According to r2SCAN, the (021) face of pentamagnesium digallide (Mg₅Ga₂) [Ibam, #72] (top layer Mg, then Mg and MgGa₂) has a scalar surface stress ½ Tr f (positive if tensile) of 1.0 N/m. At the r2SCAN level, the (0001) surface of EuAgP [P63/mmc] (ending in half a plane of Eu over AgP) shows a scalar surface stress ½ Tr f (positive if tensile) of 0.3 N/m. At the r2SCAN+rVV10 level, the Ba₃PtS₂(001) surface [Immm, #71] (top layer half a layer of BaPt, then BaS) shows a scalar surface stress ½ Tr f (positive if tensile) of 0.3 N/m. At the r2SCAN level, the hexagonal MnNiGe(101̄0) surface (top layer NiGe, then 2 Mn) shows a scalar surface stress ½ Tr f (positive if tensile) of 3.6 N/m. At the r2SCAN level, the (100) surface of Ta2CrB2 [P4/mbm] (ending in half a plane of Cr over B) shows a scalar surface stress ½ Tr f (positive if tensile) of 2.8 N/m. According to r2SCAN, the BaLa₂FeS₅(101) surface [I4/mcm, #140] (top layer half a layer of S, then La) has a scalar surface stress ½ Tr f (positive if tensile) of 0.3 N/m. At the r2SCAN+rVV10 level, the NaCl-type americium monoantimonide(111) surface (top layer half a layer of Am, then Sb) shows a scalar surface stress ½ Tr f (positive if tensile) of -0.1 N/m. According to r2SCAN+rVV10, the AgSn₂TeS₃(0001) surface [R3̄m, #166] (top layer half a layer of Sn, then Te) has a scalar surface stress ½ Tr f (positive if tensile) of 0.3 N/m. According to r2SCAN, the Os₄Al₁₃(001) surface [C2/m, #12] (top layer Al, then Al and Al) has a scalar surface stress ½ Tr f (positive if tensile) of 1.2 N/m. At the r2SCAN level, the (101) surface of CoAs [Pnma] (ending in As over Co2As) shows a scalar surface stress ½ Tr f (positive if tensile) of 3.6 N/m. At the r2SCAN level, the L10 MnIr(101) surface (top layer MnIr, then MnIr) shows a scalar surface stress ½ Tr f (positive if tensile) of 1.6 N/m. According to r2SCAN, the (001) surface of HoRu2SiC [Cmcm] (ending in half a plane of HoSi over Ru) has a scalar surface stress ½ Tr f (positive if tensile) of 1.6 N/m. At the r2SCAN level, the TaSi(101) surface [Immm, #71] (top layer Ta, then 2 Si) shows a scalar surface stress ½ Tr f (positive if tensile) of -1.8 N/m. At the r2SCAN level, the Mn₃CrS₆(112̄6) surface [R3̄, #148] (top layer 2 S, then S) shows a scalar surface stress ½ Tr f (positive if tensile) of 1.4 N/m. At the r2SCAN level, the Zr₅CuBi₃(101̄0) surface [P6₃/mcm, #193] (top layer Bi, then Zr) shows a scalar surface stress ½ Tr f (positive if tensile) of 2.5 N/m. At the r2SCAN level, the Zr₂NbZn(101) surface [P4/mmm, #123] (top layer half a layer of Nb, then Zr) shows a scalar surface stress ½ Tr f (positive if tensile) of 1.0 N/m. According to r2SCAN, the (101) surface of NbNiP2 [Pnma] (ending in NiP over Ni) has a scalar surface stress ½ Tr f (positive if tensile) of 1.8 N/m. According to r2SCAN+rVV10, the AgGaTeSe(010) surface [Cc, #9] (top layer GaSe, then AgTe) has a scalar surface stress ½ Tr f (positive if tensile) of 0.7 N/m. At the r2SCAN level, the (10-1) surface of titanite-type CaGe2O5 [C2/c] (ending in half a plane of GeO2 over O) shows a scalar surface stress ½ Tr f (positive if tensile) of 0.0 N/m. According to r2SCAN, the Sr₅Si₃(101) surface [I4/mcm, #140] (top layer half a layer of Sr, then Sr and Si) has a scalar surface stress ½ Tr f (positive if tensile) of 0.5 N/m. At the r2SCAN+rVV10 level, the SrGe₂F₆(201) surface [C2/m, #12] (top layer F, then GeF₂) shows a scalar surface stress ½ Tr f (positive if tensile) of 0.7 N/m. At the r2SCAN level, the DyCoC(001) surface [P4₂/mmc, #131] (top layer half a layer of Dy, then CoC) shows a scalar surface stress ½ Tr f (positive if tensile) of 0.9 N/m. At the r2SCAN level, the (201) surface of Mg8Pd2Zn [C2/m] (ending in Mg over Mg and Mg) shows a scalar surface stress ½ Tr f (positive if tensile) of 1.5 N/m. According to r2SCAN+rVV10, the BaIn₂As₂(101̄) surface [P2/m, #10] (top layer In, then In and In) has a scalar surface stress ½ Tr f (positive if tensile) of 0.2 N/m. At the r2SCAN level, the ScAlCO(011̄2) surface [R3̄m, #166] (top layer Al, then O) shows a scalar surface stress ½ Tr f (positive if tensile) of 1.5 N/m. At the r2SCAN level, the (001) surface of BaPdAs2 [Cmcm] (ending in BaPdAs2 over BaPdAs2) shows a scalar surface stress ½ Tr f (positive if tensile) of 0.9 N/m. At the r2SCAN level, the (011̄8) face of silver aluminium diselenide (AgAlSe₂) [R3̄m, #166] (top layer Se, then AgAl) shows a scalar surface stress ½ Tr f (positive if tensile) of 1.2 N/m. At the r2SCAN level, the (112) surface of TiW3 [Immm] (ending in TiW3 over TiW3) shows a scalar surface stress ½ Tr f (positive if tensile) of 3.9 N/m. According to r2SCAN+rVV10, the Sc₃AsTe₃(101̄0) surface [P6₃/m, #176] (top layer Te, then Sc) has a scalar surface stress ½ Tr f (positive if tensile) of 0.4 N/m. At the r2SCAN level, the (001) face of murashkoite (iron(III) phosphide) (top layer P, then Fe) shows a scalar surface stress ½ Tr f (positive if tensile) of -0.3 N/m. According to r2SCAN, the V₃Sn(100) surface [Pm3̄n, #223] (top layer half a layer of V, then V₂Sn) has a scalar surface stress ½ Tr f (positive if tensile) of 1.7 N/m. At the r2SCAN level, the CdPd₃O₄(110) surface [Pm3̄n, #223] (top layer half a layer of CdO₂, then Pd) shows a scalar surface stress ½ Tr f (positive if tensile) of 2.4 N/m.